At the B3LYP-D4/C-PCM with 12 explicit outer waters level, [Hg(C$_{2}$H$_{3}$O$_{2}$)(OH)(H$_{2}$O)$_{2}$](aq) (seesaw, singlet, ligand bound by 1 carboxyl O; ligand, in any protonation state: acetate) shows a mean length of the Hg–O bonds to the ligand's carboxyl donors of 2.072 angstrom, an average Hg–O distance to the hydroxo ligands of 2.021 angstrom, a Hg–water bond distance (avg.) of 2.729 angstrom, a n$_{HB}$ donated to outer-shell waters of 5 and a number of hydrogen bonds accepted from outer-sphere water molecules of 5.

At the HSE06 on r2SCAN geometries level, a Ga atom (neighbours O at 1.82, 1.85, 1.90 and 1.90 Å; nearest metal Ga at 3.11 Å; 2.47 Å from the defect) at interstitial H (charge +1; as a hydroxyl; nearest metals Ga at 2.3 Å, Ga at 2.5 Å, Ga at 2.6 Å, Ga at 3.0 Å and Ga at 3.2 Å) in amorphous indium-gallium oxide (1:5 In:Ga) (remark: such values missed their lab check; a learned potential made the glass) shows a ⁷¹Ga C_Q of -15.7 MHz and a η$_{Q}$ of 0.83.

According to PBEsol on HSE06 geometries, a Hg dopant on a Si site (Hg$_{\mathrm{Si}}$) in zinc-blende Si$_{0.5}$Ge$_{0.5}$ (an ordered alloy, charge 0, spin 1, about C3v symmetry, nucleus: Hg with 4 Ge at 2.49 to 2.59 Å, part of the defect, 2.59 Å from the atom with the most spin) (remark: the ground state is unsure; the isotropic part lacks core polarization) has a ¹⁹⁹Hg isotropic hyperfine parameter a of -113 MHz and an anisotropic ¹⁹⁹Hg hyperfine constant b (A∥ = a + 2b) of -47.1 MHz.

At the HSE06 level, Te on O's site in α-Al2O3 (R-3c) (net spin 1 μB at charge +3 and 0 μB at charge +2, in a metastable form at charge +3) (remark: one charge is never the lowest (negative U)) shows an offset ΔQ of the potential energy curve minima for charge states +3 and +2 of 2.28 amu^½ Å and a largest shift in atomic position between the relaxed +3 and +2 charge states of 0.15 angstrom.

At the HISS level, interstitial H near the interface of pseudomorphic In0.5Ga0.5As on InP(001) (3.4 Å into the InP from interface 1, bonded to 1 P at charge +1, bonded to 1 In at charge -1) (remark: one site in one model; its depth differs with its charge; the same calculation in HSE06 missed its lab check) shows an effective U for charge state 0 of -0.68 eV.

At the PBEsol on r2SCAN geometries level, an added Mo atom in a-As$_{2}$Se$_{3}$ (in charge state +1, E$_{F}$ = (E$_{VBM}$ + E$_{CBM}$)/2, averaged over the most favourable site per cell) (remark: not checked against measurements; a learned potential made the glass; the guest binds to a flaw of the glass in some cells) shows an E$_{sol}$ vs. bulk Mo of -0.29 eV and a dissolution energy with respect to a free Mo atom of -7.40 eV.

According to DD-r2SCAN, a Ga dopant on a Si site complexed with a P dopant on a Si site (Ga$_{\mathrm{Si}}$–P$_{\mathrm{Si}}$) in alpha-quartz SiO$_{2}$ (P3$_{2}$21) (ground-state configuration in each charge state) (remark: the supercell may bias an open shell's anisotropy; not checked against measurements) has a dE_f/dε_∥ ((001) biaxial strain, tension positive, charge state +1, E$_{F}$ = E$_{VBM}$) of 6 meV/%, a dE_f/dε for uniaxial stress ∥ [100] (ε > 0 in tension, q = +1, E$_{F}$ = E$_{VBM}$, min. over orientations) of -24 meV/% and a maximum strain derivative of the defect formation energy over orientations, uniaxial tension along [100], charge state +1, Fermi level at the VBM of 31 meV/%.

According to r2SCAN, a free-standing 1.61 nm thick (10-10) film of TaSi$_{2}$ (P6$_{2}$22) (atomic layers: 23, termination: Si on both faces, as-cut spacing to next Si layer: 0.66 Å) (remark: not checked against measurements) has an E − E$_{bulk}$ per atom (0 K, μ of excess atoms set to that of diamond-cubic Si) of 0.231 eV/atom and an excess energy per unit nominal surface area at 0 K with diamond-structure silicon as the reference for surplus atoms of 2.06 J m⁻².